Relaxed structures from a DFT study of Ge on Si's site at the Si core of the basal 30° Shockley partial in SiC (P63mc)

They can include metastable forms and reference structures, such as a clean host or a free molecule. Learned potentials proposed many of the starting structures, and made any amorphous part.

The defect in the dipole's cell (C448GeSi447), relaxed in r2SCAN:
896
Lattice="19.1785 -20.1684 -0.681 18.2296 20.1684 0.7312 0 0 12.3107" pbc="T T T"
Si 11.869 0.265 0.047
Si 20.815 -2.2 0.133
C 15.394 -0.331 0.087
C 17.272 -17.958 0.19
Si 20.836 -17.333 0.194
C 20.888 -15.442 0.248
C 20.896 -5.355 0.242
Si 19.104 -4.73 0.229
C 19.05 -2.835 0.158
C 24.432 -2.8 0.187
Si 15.491 -2.219 0.193
Si 26.21 -2.137 0.199
C 15.553 -15.435 0.284
Si 19.114 -14.809 0.259
C 19.142 -12.914 0.29
C 24.502 -12.927 0.314
Si 15.586 -12.288 0.324
Si 20.926 -12.29 0.291
C 15.593 -10.404 0.324
C 20.933 -10.399 0.302
Si 17.37 -9.772 0.302
Si 22.714 -9.764 0.323
C 17.362 -7.88 0.284
C 22.706 -7.863 0.317
Si 15.583 -7.261 0.298
Si 20.918 -7.245 0.283
C 15.562 -5.376 0.272
Si 13.782 -4.756 0.311
Si 24.473 -4.697 0.279
C 13.742 -2.863 0.276
Si 10.25 -2.318 0.337
C 13.806 -12.903 0.363
C 10.258 -10.389 0.426
C 26.288 -10.404 0.384
Si 12.037 -9.774 0.375
C 12.034 -7.892 0.356
Si 10.253 -7.285 0.417
Si 26.285 -7.212 0.392
C 10.25 -5.413 0.421
C 26.281 -5.3 0.36
Si 28.071 -9.769 0.451
C 28.067 -7.857 0.477
Si 8.479 -4.785 0.495
Si 29.898 -4.704 0.542
C 8.487 -2.906 0.535
C 31.676 -5.353 0.596
C 29.945 -2.809 0.6
Si 4.999 -2.222 0.65
Si 8.667 0.247 0.591
C 3.221 -2.845 0.665
Si 31.759 -2.194 0.687
C 5.074 -0.328 0.748
C 31.895 -0.299 0.829
Si 3.326 0.312 0.776
Si 35.425 0.32 0.836
Si 30.162 0.342 0.902
C 3.426 2.202 0.873
Si 7.051 2.787 0.938
C 8.848 2.114 0.989
C 30.203 2.242 1.024
Si 33.741 2.845 0.959
C 7.091 4.685 0.995
Si 5.304 5.338 0.964
Si 7.112 7.86 1.04
Si 28.484 2.987 1.138
Si 10.698 5.296 1.122
Si 32.019 5.375 1.068
C 10.691 7.211 1.124
C 28.494 4.839 1.157
Si 26.71 5.424 1.24
C 26.709 7.3 1.231
Si 12.473 7.852 1.206
Si 28.489 7.906 1.171
C 12.465 9.752 1.216
Si 24.927 10.4 1.227
C 24.929 12.281 1.223
Si 12.474 12.921 1.248
C 24.997 2.25 1.318
C 12.498 4.683 1.258
C 23.182 4.753 1.322
Si 16.078 5.349 1.328
Si 21.404 5.372 1.342
C 16.053 7.245 1.283
C 21.384 7.264 1.309
Si 17.828 7.875 1.304
Si 23.153 7.898 1.284
C 17.819 9.764 1.292
C 23.15 9.777 1.265
Si 14.25 10.388 1.261
Si 19.597 10.398 1.292
C 14.255 12.289 1.282
C 19.604 12.292 1.299
Si 17.829 12.914 1.308
Si 23.159 12.908 1.269
C 17.854 14.804 1.339
C 23.175 14.791 1.3
Si 16.082 15.437 1.338
Si 21.411 15.431 1.336
Si 25.054 0.347 1.437
C 14.341 2.189 1.423
C 19.705 2.215 1.428
Si 12.524 2.785 1.354
Si 17.917 2.836 1.427
Si 23.222 2.864 1.372
C 17.866 4.725 1.358
C 16.134 17.333 1.399
Si 17.924 17.963 1.416
C 23.327 -0.301 1.521
Si 19.804 0.32 1.534
C 18.006 19.858 1.494
C 18.057 -0.322 1.575
Si 14.452 0.298 1.6
C 19.932 -17.96 1.719
Si 18.168 -17.329 1.738
C 16.393 -2.847 1.732
C 21.726 -2.825 1.695
Si 18.149 -2.211 1.686
Si 23.496 -2.185 1.689
C 12.663 -0.352 1.694
C 18.216 -15.44 1.792
Si 16.447 -14.806 1.823
Si 21.793 -14.816 1.796
C 21.819 -12.917 1.828
Si 18.252 -12.29 1.834
C 18.26 -10.402 1.839
Si 20.039 -9.769 1.838
C 14.695 -7.881 1.847
C 20.031 -7.873 1.824
Si 18.248 -7.253 1.816
C 18.225 -5.366 1.78
C 23.58 -5.338 1.818
Si 16.441 -4.74 1.792
Si 21.78 -4.72 1.775
C 27.21 -2.719 1.82
Si 12.828 -2.234 1.807
C 16.472 -12.913 1.854
Si 12.925 -12.274 1.913
Si 23.607 -12.294 1.85
C 12.929 -10.397 1.906
C 23.61 -10.397 1.868
Si 14.703 -9.771 1.866
Si 25.394 -9.761 1.913
C 25.388 -7.849 1.92
Si 12.914 -7.266 1.883
Si 23.597 -7.233 1.86
C 12.894 -5.38 1.867
Si 11.114 -4.758 1.943
Si 27.192 -4.655 1.905
Si 9.365 -9.774 1.974
C 9.363 -7.898 1.961
Si 7.59 -7.276 2.022
Si 28.966 -7.226 2.034
C 7.598 -5.401 2.045
C 11.067 -2.832 1.951
C 28.977 -5.32 2.051
Si 5.839 -4.75 2.105
Si 7.665 -2.259 2.117
Si 29.067 -2.174 2.145
Si 32.583 -4.725 2.159
C 5.877 -2.856 2.163
C 32.635 -2.827 2.227
Si 2.349 -2.209 2.215
C 7.827 -0.367 2.195
Si 34.434 -2.202 2.266
C 2.421 -0.314 2.292
Si 0.669 0.318 2.315
Si 6.026 0.287 2.276
Ge 27.636 0.539 2.338
C 29.345 -0.325 2.448
C 34.526 -0.307 2.364
Si 32.769 0.328 2.401
C 6.126 2.174 2.444
Si 4.345 2.819 2.429
C 32.847 2.219 2.494
C 4.395 4.713 2.487
Si 9.781 2.727 2.619
Si 31.094 2.861 2.564
C 9.792 4.645 2.625
C 31.126 4.75 2.613
Si 8.001 5.309 2.559
C 8.008 7.221 2.584
C 27.619 2.432 2.704
Si 29.372 5.423 2.693
C 29.378 7.299 2.703
Si 9.793 7.849 2.652
C 9.788 9.754 2.679
Si 11.57 10.391 2.745
Si 25.845 2.931 2.826
C 25.823 4.801 2.798
Si 13.396 5.328 2.799
Si 24.051 5.402 2.845
C 13.376 7.23 2.76
C 18.721 7.255 2.85
C 24.042 7.285 2.821
Si 15.155 7.865 2.81
Si 20.494 7.884 2.846
Si 25.817 7.905 2.777
C 15.145 9.758 2.806
C 20.486 9.77 2.829
C 25.816 9.778 2.758
Si 16.926 10.393 2.829
Si 22.262 10.402 2.809
C 11.57 12.298 2.772
C 16.933 12.29 2.842
C 22.268 12.29 2.811
Si 15.154 12.914 2.83
Si 20.496 12.914 2.839
C 11.607 2.135 2.896
C 22.355 2.229 2.931
C 15.191 4.713 2.867
C 20.527 4.736 2.894
Si 18.745 5.36 2.89
C 15.18 14.806 2.862
C 20.517 14.801 2.87
Si 18.75 15.435 2.887
C 18.796 17.329 2.945
C 25.988 -0.278 2.994
Si 22.44 0.334 3.047
C 17.038 2.205 2.976
Si 15.239 2.823 2.95
Si 20.576 2.847 2.953
C 15.403 -0.335 3.132
C 20.695 -0.313 3.093
Si 17.149 0.31 3.089
C 19.048 -2.835 3.239
Si 20.812 -2.201 3.214
C 17.272 -17.957 3.268
Si 20.837 -17.333 3.27
C 20.889 -15.443 3.325
Si 19.115 -14.81 3.336
C 15.563 -5.376 3.346
C 20.895 -5.355 3.322
Si 19.104 -4.73 3.308
C 13.742 -2.867 3.333
C 24.439 -2.798 3.263
Si 15.491 -2.223 3.258
Si 26.224 -2.131 3.282
Si 11.792 0.254 3.295
C 15.554 -15.435 3.361
C 13.807 -12.903 3.441
C 19.142 -12.914 3.367
C 24.5 -12.924 3.391
Si 15.586 -12.288 3.4
Si 20.926 -12.29 3.368
C 15.593 -10.404 3.399
C 20.932 -10.399 3.38
Si 17.37 -9.773 3.379
Si 22.714 -9.765 3.401
C 12.034 -7.892 3.433
C 17.363 -7.88 3.36
C 22.705 -7.864 3.395
Si 15.583 -7.261 3.376
Si 20.918 -7.246 3.362
C 26.282 -5.301 3.435
Si 13.783 -4.758 3.384
Si 24.475 -4.696 3.356
C 10.257 -10.388 3.505
C 26.288 -10.404 3.462
Si 12.037 -9.774 3.451
Si 28.071 -9.769 3.528
Si 10.253 -7.287 3.485
Si 26.285 -7.213 3.469
C 10.248 -5.416 3.491
C 28.067 -7.857 3.554
Si 8.477 -4.791 3.584
Si 29.896 -4.706 3.629
C 8.475 -2.917 3.646
Si 10.229 -2.317 3.597
C 31.675 -5.354 3.675
C 3.221 -2.845 3.737
C 29.942 -2.814 3.699
Si 5 -2.222 3.719
Si 31.753 -2.19 3.776
C 5.084 -0.327 3.791
Si 3.33 0.312 3.833
Si 8.594 0.262 3.841
C 31.874 -0.296 3.936
Si 35.427 0.32 3.915
C 3.429 2.201 3.947
Si 30.118 0.347 4.005
Si 7.037 2.802 4.022
Si 33.742 2.845 4.037
Si 5.3 5.343 4.042
C 8.813 2.138 4.085
C 30.207 2.238 4.107
C 7.083 4.695 4.075
Si 32.02 5.375 4.145
Si 7.112 7.86 4.118
C 10.218 -0.507 4.159
Si 28.48 2.939 4.231
C 28.49 4.812 4.247
Si 10.7 5.296 4.196
C 10.691 7.211 4.2
C 12.503 4.688 4.33
Si 26.713 5.419 4.319
C 26.71 7.298 4.309
Si 12.474 7.851 4.283
Si 28.488 7.908 4.25
C 12.466 9.752 4.293
C 23.15 9.777 4.343
Si 14.25 10.388 4.339
Si 24.927 10.401 4.304
C 24.93 12.282 4.299
Si 12.474 12.92 4.326
Si 23.159 12.909 4.345
C 24.997 2.261 4.39
Si 12.537 2.795 4.425
Si 23.223 2.866 4.447
C 17.864 4.724 4.437
C 23.181 4.754 4.399
Si 16.076 5.347 4.406
Si 21.404 5.373 4.42
C 16.052 7.244 4.361
C 21.384 7.265 4.387
Si 17.828 7.875 4.382
Si 23.153 7.898 4.362
C 17.819 9.764 4.37
Si 19.597 10.398 4.37
C 14.255 12.289 4.359
C 19.604 12.292 4.377
Si 17.829 12.914 4.386
C 17.854 14.804 4.417
C 23.175 14.792 4.373
Si 16.083 15.437 4.416
Si 21.411 15.431 4.412
Si 25.097 0.367 4.505
C 14.357 2.191 4.495
C 19.703 2.214 4.507
Si 17.915 2.834 4.506
C 16.135 17.332 4.477
Si 17.924 17.963 4.494
C 23.352 -0.292 4.591
Si 19.794 0.319 4.615
C 18.006 19.858 4.573
C 18.039 -0.321 4.656
Si 14.537 0.297 4.662
C 19.935 -17.961 4.796
Si 18.169 -17.33 4.815
C 16.382 -2.843 4.811
C 21.73 -2.822 4.771
Si 18.142 -2.21 4.765
Si 23.501 -2.177 4.763
C 12.847 -0.367 4.751
C 18.217 -15.44 4.87
Si 16.448 -14.806 4.9
Si 21.79 -14.812 4.875
C 16.471 -12.912 4.931
C 21.818 -12.914 4.906
Si 18.252 -12.29 4.911
Si 23.607 -12.294 4.929
C 18.26 -10.402 4.917
C 23.61 -10.397 4.947
Si 14.708 -9.777 4.944
Si 20.039 -9.769 4.916
C 14.706 -7.894 4.924
C 20.029 -7.873 4.902
Si 18.246 -7.253 4.894
Si 23.597 -7.233 4.938
C 12.928 -5.419 4.944
C 18.222 -5.365 4.859
C 23.581 -5.338 4.895
Si 16.436 -4.738 4.871
Si 21.783 -4.718 4.852
C 27.196 -2.734 4.898
Si 12.874 -2.261 4.881
Si 12.926 -12.273 4.99
C 12.93 -10.396 4.983
Si 25.394 -9.761 4.991
C 9.365 -7.89 5.04
C 25.388 -7.849 4.998
Si 12.931 -7.286 4.96
Si 11.154 -4.838 5.018
Si 27.188 -4.66 4.983
C 11.168 -3.009 5.02
Si 9.366 -9.77 5.053
Si 7.589 -7.278 5.101
Si 28.965 -7.228 5.112
C 7.59 -5.405 5.125
C 28.973 -5.326 5.131
Si 5.829 -4.756 5.183
Si 32.585 -4.726 5.237
C 5.844 -2.87 5.242
Si 7.602 -2.251 5.198
Si 29.023 -2.151 5.221
C 32.641 -2.831 5.304
Si 2.356 -2.209 5.293
Si 34.437 -2.202 5.343
C 7.615 -0.358 5.295
C 2.44 -0.314 5.369
C 34.534 -0.307 5.441
Si 0.677 0.317 5.392
Si 5.929 0.303 5.368
C 29.164 -0.265 5.511
Si 32.782 0.329 5.472
C 6.102 2.188 5.524
Si 4.334 2.831 5.509
C 32.851 2.22 5.572
Si 31.099 2.862 5.638
C 4.389 4.72 5.565
Si 8.003 5.31 5.636
Si 9.8 2.74 5.687
C 9.797 4.652 5.702
C 31.128 4.752 5.69
C 8.009 7.221 5.662
Si 9.794 7.848 5.73
C 27.592 2.373 5.776
Si 29.374 5.425 5.764
C 13.374 7.228 5.839
C 29.379 7.3 5.778
C 9.788 9.754 5.757
C 25.817 9.78 5.836
Si 11.57 10.391 5.823
C 11.57 12.298 5.85
C 10.245 -0.516 5.899
Si 25.838 2.929 5.899
C 15.19 4.712 5.948
C 25.822 4.798 5.877
Si 13.394 5.325 5.88
Si 24.051 5.401 5.922
C 18.722 7.255 5.928
C 24.042 7.285 5.898
Si 15.154 7.864 5.888
Si 20.494 7.884 5.924
Si 25.818 7.905 5.854
C 15.144 9.757 5.884
C 20.487 9.77 5.907
Si 16.926 10.393 5.906
Si 22.263 10.403 5.887
C 16.933 12.289 5.92
C 22.269 12.292 5.888
Si 15.154 12.913 5.908
Si 20.497 12.915 5.916
C 15.181 14.805 5.939
C 20.519 14.802 5.947
C 25.947 -0.284 6.047
C 11.638 2.154 5.955
C 22.359 2.229 6.008
Si 15.235 2.822 6.031
Si 20.578 2.847 6.03
C 20.528 4.735 5.971
Si 18.746 5.36 5.967
Si 18.751 15.436 5.965
C 18.8 17.33 6.023
Si 22.452 0.334 6.116
Si 27.591 0.554 6.136
C 17.035 2.206 6.058
C 15.394 -0.331 6.243
C 20.703 -0.312 6.168
Si 11.869 0.265 6.202
Si 17.144 0.311 6.187
C 17.272 -17.957 6.346
Si 20.836 -17.333 6.35
C 19.05 -2.835 6.315
C 24.43 -2.801 6.341
Si 15.491 -2.219 6.349
Si 20.815 -2.2 6.29
C 15.554 -15.435 6.44
C 20.888 -15.442 6.403
Si 19.114 -14.809 6.414
C 19.142 -12.914 6.445
Si 20.926 -12.29 6.446
C 17.362 -7.88 6.44
Si 20.918 -7.245 6.439
C 15.562 -5.376 6.427
C 20.896 -5.354 6.398
Si 19.104 -4.73 6.385
Si 24.473 -4.698 6.434
C 13.742 -2.863 6.431
Si 26.207 -2.138 6.352
C 13.807 -12.904 6.519
C 24.502 -12.927 6.469
Si 15.586 -12.288 6.479
C 15.593 -10.404 6.48
C 20.933 -10.399 6.458
C 26.288 -10.404 6.54
Si 12.037 -9.774 6.53
Si 17.37 -9.772 6.457
Si 22.714 -9.764 6.479
C 12.034 -7.892 6.511
C 22.706 -7.863 6.473
Si 15.583 -7.261 6.454
Si 26.285 -7.213 6.548
C 26.28 -5.301 6.515
Si 13.782 -4.756 6.467
Si 10.25 -2.318 6.492
C 10.257 -10.39 6.582
Si 28.071 -9.77 6.606
C 28.067 -7.858 6.633
Si 10.253 -7.285 6.572
C 10.25 -5.413 6.576
Si 8.479 -4.785 6.651
Si 29.896 -4.701 6.699
C 8.487 -2.906 6.69
Si 8.667 0.247 6.747
C 31.674 -5.352 6.752
C 3.221 -2.845 6.82
C 29.941 -2.803 6.758
Si 4.999 -2.222 6.805
Si 31.755 -2.193 6.844
C 5.074 -0.328 6.903
Si 3.326 0.312 6.932
C 31.883 -0.298 6.99
Si 35.425 0.32 6.992
C 3.426 2.202 7.028
Si 30.144 0.343 7.062
C 8.848 2.114 7.144
Si 7.051 2.787 7.093
Si 33.742 2.845 7.115
Si 5.304 5.338 7.119
C 30.204 2.241 7.179
C 7.091 4.685 7.151
Si 32.019 5.374 7.223
Si 7.112 7.86 7.195
Si 28.481 2.972 7.295
C 28.492 4.828 7.318
Si 10.698 5.296 7.277
C 10.691 7.211 7.279
Si 28.489 7.906 7.327
C 12.498 4.683 7.414
Si 26.711 5.421 7.395
C 16.053 7.245 7.439
C 26.709 7.298 7.387
Si 12.473 7.852 7.361
Si 23.154 7.897 7.439
C 12.465 9.752 7.371
C 17.819 9.764 7.448
C 23.15 9.776 7.421
Si 14.249 10.388 7.417
Si 19.597 10.398 7.447
Si 24.927 10.399 7.383
C 14.254 12.289 7.437
C 24.929 12.281 7.378
Si 12.473 12.921 7.403
Si 23.159 12.908 7.425
C 24.998 2.252 7.471
Si 12.524 2.785 7.509
Si 23.223 2.864 7.527
C 17.866 4.725 7.514
C 23.183 4.753 7.477
Si 16.077 5.349 7.483
Si 21.404 5.372 7.498
C 21.384 7.264 7.465
Si 17.828 7.875 7.46
C 19.604 12.292 7.454
Si 17.829 12.914 7.463
C 17.854 14.804 7.494
C 23.175 14.791 7.455
Si 16.083 15.437 7.494
Si 21.411 15.431 7.492
Si 25.073 0.353 7.593
C 14.341 2.189 7.578
C 19.705 2.215 7.584
Si 17.917 2.836 7.582
C 16.135 17.332 7.555
Si 17.924 17.963 7.572
C 18.057 -0.322 7.731
C 23.342 -0.298 7.682
Si 19.804 0.32 7.691
C 18.006 19.858 7.65
Si 18.149 -2.211 7.842
Si 23.5 -2.182 7.845
C 12.662 -0.352 7.85
Si 14.452 0.298 7.756
C 19.933 -17.959 7.874
Si 18.169 -17.329 7.893
C 18.217 -15.44 7.948
C 18.225 -5.365 7.936
Si 16.441 -4.74 7.948
Si 21.781 -4.719 7.931
C 16.393 -2.847 7.888
C 21.729 -2.823 7.851
Si 16.448 -14.805 7.978
Si 21.793 -14.815 7.952
C 16.472 -12.913 8.009
C 21.819 -12.917 7.983
Si 18.253 -12.29 7.989
Si 23.607 -12.294 8.005
C 18.261 -10.402 7.995
C 23.61 -10.397 8.024
Si 14.703 -9.771 8.022
Si 20.039 -9.768 7.993
C 14.695 -7.881 8.002
C 20.031 -7.872 7.98
Si 12.914 -7.266 8.038
Si 18.248 -7.253 7.972
Si 23.597 -7.231 8.017
C 12.894 -5.38 8.022
C 23.581 -5.335 7.975
C 27.207 -2.722 7.972
Si 12.828 -2.234 7.963
Si 12.925 -12.275 8.068
C 12.928 -10.397 8.061
Si 9.364 -9.774 8.13
Si 25.394 -9.761 8.069
C 9.362 -7.898 8.117
C 25.388 -7.849 8.076
Si 11.114 -4.758 8.099
Si 27.191 -4.655 8.059
C 11.067 -2.832 8.106
Si 7.59 -7.276 8.177
Si 28.966 -7.226 8.189
C 7.598 -5.4 8.2
C 28.976 -5.319 8.206
Si 5.839 -4.75 8.26
Si 32.583 -4.724 8.314
C 5.877 -2.856 8.318
Si 7.666 -2.259 8.272
Si 29.053 -2.161 8.298
C 32.634 -2.826 8.382
Si 2.349 -2.209 8.37
Si 34.434 -2.202 8.421
C 7.827 -0.368 8.35
C 2.422 -0.314 8.448
Si 6.026 0.287 8.432
C 34.524 -0.307 8.519
Si 0.67 0.318 8.47
Si 27.637 0.549 8.499
C 29.276 -0.294 8.607
Si 32.765 0.328 8.555
C 6.126 2.174 8.599
C 32.847 2.219 8.649
Si 4.345 2.819 8.584
C 4.395 4.713 8.642
Si 31.094 2.861 8.719
Si 8.001 5.309 8.714
C 8.008 7.221 8.74
Si 9.781 2.727 8.775
C 9.792 4.645 8.78
C 31.127 4.75 8.768
Si 29.371 5.419 8.848
Si 9.793 7.849 8.808
C 9.788 9.754 8.835
C 27.621 2.369 8.859
C 13.376 7.23 8.915
C 29.378 7.297 8.858
Si 25.818 7.904 8.932
C 25.816 9.777 8.914
Si 11.57 10.391 8.901
C 11.57 12.299 8.927
Si 25.852 2.918 8.98
C 15.191 4.713 9.023
C 20.527 4.736 9.049
C 25.828 4.791 8.953
Si 13.396 5.328 8.955
Si 18.746 5.36 9.045
Si 24.055 5.397 9
C 18.721 7.254 9.005
C 24.044 7.282 8.976
Si 15.155 7.865 8.966
Si 20.494 7.884 9.001
C 15.145 9.758 8.962
C 20.486 9.77 8.985
Si 16.926 10.393 8.984
Si 22.263 10.402 8.964
C 16.933 12.29 8.997
C 22.268 12.29 8.966
Si 15.154 12.914 8.985
Si 20.496 12.914 8.994
C 15.179 14.806 9.017
C 20.518 14.801 9.025
Si 18.75 15.435 9.043
C 26.055 -0.247 9.146
C 11.607 2.135 9.051
C 17.037 2.205 9.131
C 22.356 2.229 9.086
Si 15.239 2.823 9.105
Si 20.576 2.847 9.108
C 18.797 17.329 9.1
C 20.698 -0.312 9.248
Si 17.148 0.31 9.244
Si 22.444 0.335 9.202
C 15.403 -0.335 9.287
C 17.272 -17.957 9.422
Si 20.838 -17.333 9.425
C 19.049 -2.834 9.395
C 24.448 -2.787 9.418
Si 15.491 -2.223 9.414
Si 20.814 -2.2 9.369
Si 26.237 -2.118 9.436
C 15.555 -15.434 9.516
C 20.889 -15.443 9.481
Si 19.115 -14.81 9.491
C 19.142 -12.914 9.523
C 24.5 -12.924 9.546
Si 20.926 -12.29 9.523
C 20.933 -10.399 9.535
Si 17.37 -9.772 9.534
C 17.362 -7.88 9.516
Si 15.583 -7.261 9.531
Si 20.918 -7.245 9.518
C 15.563 -5.376 9.501
C 20.896 -5.354 9.477
Si 13.783 -4.758 9.539
Si 19.104 -4.729 9.464
Si 24.479 -4.69 9.511
C 13.742 -2.867 9.488
Si 11.792 0.254 9.45
C 13.808 -12.903 9.596
Si 15.586 -12.288 9.555
C 15.593 -10.404 9.554
C 26.288 -10.404 9.617
Si 12.037 -9.774 9.606
Si 22.714 -9.764 9.557
C 12.034 -7.892 9.588
C 22.706 -7.863 9.551
Si 10.253 -7.287 9.64
Si 26.286 -7.212 9.624
C 10.248 -5.416 9.647
C 26.283 -5.3 9.59
C 10.257 -10.388 9.66
Si 28.071 -9.769 9.683
C 28.067 -7.857 9.709
Si 8.477 -4.791 9.739
C 31.673 -5.352 9.83
Si 29.895 -4.702 9.781
C 8.475 -2.917 9.801
C 29.938 -2.805 9.848
Si 10.229 -2.317 9.753
C 3.221 -2.845 9.892
Si 5 -2.222 9.874
Si 31.751 -2.189 9.928
C 5.084 -0.327 9.947
Si 3.33 0.311 9.989
Si 8.594 0.262 9.996
C 31.864 -0.294 10.086
Si 35.427 0.321 10.068
C 3.429 2.202 10.103
Si 30.107 0.351 10.155
C 8.813 2.138 10.24
Si 7.037 2.802 10.178
Si 33.742 2.846 10.192
C 7.083 4.695 10.23
Si 5.3 5.343 10.197
C 10.218 -0.507 10.315
C 30.207 2.24 10.262
Si 32.02 5.375 10.3
Si 7.112 7.86 10.273
Si 28.477 2.93 10.381
C 28.488 4.804 10.398
Si 10.7 5.296 10.352
C 10.691 7.211 10.355
Si 12.474 7.851 10.438
Si 28.488 7.908 10.404
C 12.466 9.752 10.449
C 24.998 2.261 10.545
C 12.503 4.688 10.485
Si 26.713 5.415 10.474
C 16.052 7.244 10.517
C 21.384 7.265 10.542
C 26.71 7.295 10.464
Si 17.828 7.875 10.537
Si 23.154 7.897 10.517
C 17.818 9.764 10.525
C 23.15 9.776 10.498
Si 14.249 10.389 10.494
Si 19.597 10.398 10.525
Si 24.927 10.4 10.459
C 14.254 12.29 10.514
C 19.604 12.292 10.532
C 24.93 12.282 10.454
Si 12.473 12.921 10.481
Si 17.829 12.914 10.541
Si 23.159 12.909 10.5
C 23.175 14.792 10.528
C 14.357 2.191 10.65
Si 12.537 2.795 10.581
Si 23.224 2.866 10.602
C 17.864 4.724 10.592
C 23.182 4.754 10.555
Si 16.076 5.347 10.561
Si 21.405 5.373 10.575
C 17.854 14.804 10.572
Si 16.083 15.437 10.571
Si 21.411 15.431 10.567
C 16.135 17.332 10.631
Si 17.925 17.963 10.649
C 23.36 -0.289 10.742
Si 25.11 0.369 10.652
C 19.703 2.215 10.662
Si 17.915 2.835 10.661
C 18.007 19.858 10.728
C 18.039 -0.321 10.81
Si 14.537 0.297 10.818
Si 19.794 0.319 10.769
C 21.733 -2.821 10.926
Si 18.142 -2.21 10.92
Si 23.505 -2.174 10.918
C 12.847 -0.367 10.906
C 19.935 -17.961 10.952
Si 18.169 -17.33 10.97
C 18.217 -15.44 11.025
Si 21.79 -14.812 11.03
Si 18.246 -7.253 11.049
C 18.222 -5.365 11.014
C 23.583 -5.335 11.05
Si 16.436 -4.738 11.026
Si 21.784 -4.717 11.007
C 16.382 -2.843 10.966
Si 12.874 -2.261 11.036
Si 16.448 -14.806 11.056
C 16.471 -12.912 11.087
C 21.818 -12.914 11.061
Si 12.926 -12.273 11.145
Si 18.252 -12.29 11.067
Si 23.607 -12.294 11.084
C 12.93 -10.395 11.139
C 18.26 -10.402 11.072
C 23.611 -10.397 11.102
Si 14.708 -9.777 11.099
Si 20.039 -9.769 11.071
Si 25.394 -9.76 11.147
C 14.706 -7.893 11.079
C 20.029 -7.873 11.057
Si 12.931 -7.286 11.116
Si 23.598 -7.231 11.093
C 12.928 -5.419 11.099
Si 27.189 -4.659 11.138
C 27.199 -2.732 11.054
Si 9.366 -9.77 11.208
C 9.365 -7.89 11.195
C 25.389 -7.848 11.153
Si 11.154 -4.838 11.173
C 11.168 -3.009 11.175
Si 7.589 -7.278 11.256
Si 28.966 -7.227 11.267
C 7.59 -5.405 11.28
C 28.974 -5.324 11.284
Si 5.829 -4.756 11.338
Si 32.585 -4.726 11.391
C 5.844 -2.87 11.398
Si 7.602 -2.251 11.354
Si 2.356 -2.209 11.448
Si 29.025 -2.153 11.377
C 32.64 -2.83 11.456
Si 34.437 -2.202 11.496
C 7.615 -0.358 11.45
C 2.44 -0.314 11.524
Si 0.677 0.317 11.547
Si 5.929 0.303 11.523
C 34.534 -0.307 11.592
Si 32.783 0.33 11.621
C 29.168 -0.265 11.666
C 6.102 2.188 11.68
C 32.851 2.221 11.726
Si 4.334 2.831 11.664
C 4.389 4.72 11.72
Si 9.8 2.74 11.842
Si 31.098 2.864 11.793
C 31.128 4.752 11.844
Si 8.003 5.31 11.791
C 8.009 7.221 11.818
C 27.593 2.374 11.932
C 9.797 4.652 11.857
Si 29.375 5.427 11.915
C 29.379 7.301 11.93
Si 9.794 7.848 11.885
C 9.788 9.754 11.912
C 25.822 4.797 12.033
Si 13.394 5.325 12.036
C 13.374 7.228 11.994
Si 15.154 7.864 12.044
Si 25.818 7.905 12.009
C 15.144 9.757 12.039
C 25.817 9.78 11.991
Si 11.57 10.391 11.978
Si 22.263 10.403 12.042
C 11.57 12.298 12.005
C 22.269 12.292 12.043
C 10.245 -0.516 12.055
C 11.638 2.154 12.111
Si 25.836 2.927 12.057
C 15.19 4.712 12.104
C 20.528 4.735 12.126
Si 18.746 5.36 12.122
Si 24.051 5.4 12.078
C 18.722 7.255 12.083
C 24.042 7.284 12.054
Si 20.494 7.884 12.079
C 20.487 9.77 12.062
Si 16.926 10.393 12.062
C 16.933 12.289 12.075
Si 15.154 12.913 12.063
Si 20.497 12.915 12.072
C 15.181 14.805 12.094
C 20.519 14.802 12.102
Si 18.751 15.436 12.12
C 25.947 -0.283 12.202
C 17.035 2.206 12.213
C 22.359 2.229 12.163
Si 15.235 2.822 12.186
Si 20.578 2.847 12.185
C 18.8 17.33 12.178
C 20.702 -0.312 12.319
Si 17.144 0.311 12.342
Si 22.45 0.334 12.267
Si 27.593 0.553 12.262
